Simulation summary

a-SiCN:H (39 at.% H, Si36N22C28H54), one NO molecule, at one cell's bottleneck, in a ring of 13 Si, 10 C and 3 N atoms, centred 1.89 Å from the nearest atom of the undisturbed glass, closest contact N to H 2.14 Å by r²SCAN+rVV10 (remark: the glass is a bond-switching model; the search can miss sites where the gas takes an electron or reacts) => hop distance over the barrier 5.2 angstrom, largest net host-atom displacement for the hop across the barrier 0.1 angstrom, activation energy for that single hop out of the shallower well (coarser computational settings) 0.49 eV, single-jump E_a from the more stable side (coarser settings) 0.56 eV